DFT results

With one-shot HSE06 on r2SCAN+rVV10 orbitals and geometries, we obtain for a freestanding ZrO$_{2}$ membrane with (011) faces and 6 cation layers, derived from the polar oIII polymorph (Pca2_1) (spontaneous polarization along c, (1×2) supercell, 1 O²⁻/76 Å² shifted from the − face to the + face) (remark: this method missed its lab check; the k-mesh can miss a band edge) an IE from the bulk valence band edge (P⁺ face) of 7.13 eV and an ionization energy from the bulk VBM at the negative polar surface of 6.83 eV.

Calculations on gaseous SnC2H6S, the monomer of Sn3(Me)6S3 (from the crystal with space group P43212, 4 formula units per primitive cell) with rev-vdW-DF2 yield a total dipole moment μ$_{tot}$ of 4.84 D.